First-principles data

The (11-21) surface of Ag$_{2}$Ga (space group P-62m) was studied in RPBE (remark: relaxed again to a volume 8% larger than its try's), where its adsorption energy of O by RPBE equals 0.97 eV, its adsorption energy of CO by RPBE equals 0.01 eV and its adsorption energy of O less that of CO by RPBE equals 0.96 eV.

The (0001) surface of Ag5Al (space group P-62m) was studied in the study of adsorption in HSE06 (starting from r²SCAN's structures), where its adsorption energy of H by HSE06 equals -0.09 eV.

Within HSE06 hybrid DFT, BiF$_{7}$OTe (space group Cc) is found to have a theoretical least direct gap of 5.38 eV, a theoretical band gap with spin-orbit coupling of 5.02 eV, a density of 4.58 g/cm³ and an energy above competing phases of 29 meV/atom.

MgScBO4 (space group Pnma) was studied in r2SCAN meta-GGA, where its volume equals 10 Å³ per atom.

Within DD-RSH-CAM with spin-orbit coupling, Be$_{3}$Te$_{4}$Zn (space group P3m1) is found to have a theoretical excess of the least direct gap over the band gap by DD-RSH-CAM of 0.42 eV.

LaSbTe (space group P4/nmm) was studied in r²SCAN+rVV10, where its surface energy of the lowest termination of the easiest face equals 0.48 J/m² and its work function of the lowest termination of the easiest face equals 5.53 eV.

HfPd$_{2}$Zr$_{2}$ (space group P4/nmm) was studied in DFT (PBEsol), where its bulk modulus equals 140 GPa.

The (201) surface of FeGeIrRu (space group P4/nmm) was studied in r2SCAN meta-GGA, where its work function equals 4.8 eV.

Ru$_{4}$SiZr$_{5}$ (space group P4/mmm) was studied in r2SCAN meta-GGA, where its density equals 8.47 g/cm³, its energy above competing phases equals 171 meV/atom, its cohesive energy equals 6.44 eV/atom and its states at Fermi level equals 0.65 per eV per atom.

ZrTi15O32 (space group I-4m2) was studied in r2SCAN meta-GGA, where its energy of formation equals -3.3 eV per atom.

N$_{2}$O$_{3}$ (space group P-42$_{1}$m) was studied in HSE06 hybrid DFT, where its theoretical band gap equals 4.0 eV.

CIY (space group C2/m) was studied in r²SCAN+rVV10, where its barrier to sliding equals 0.98 meV/Å² and its barrier to sliding, at the harder gap if there are two equals 0.98 meV/Å².

Within DD-r²SCANH with spin-orbit coupling, CuAl3PN5 (space group P21) is found to have a theoretical band gap of 3.9 eV.

Within r²SCAN+U, Na$_{3}$Ni$_{2}$O$_{6}$Sb (space group C2/m) is found to have a largest atomic moment of 1.70 μB, a magnetisation of 0.00 T and a lead of parallel spins over the best other order of -2 meV per magnetic atom.

Within r²SCAN+rVV10, the (001) surface of BaIr$_{2}$P$_{2}$ (space group I4/mmm) (a different cut) is found to have a surface energy of 1.0 J/m².

Within BEEF-vdW, Al$_{3}$GeN$_{5}$Zn (space group Cm) is found to have a volume of 11 Å³ per atom.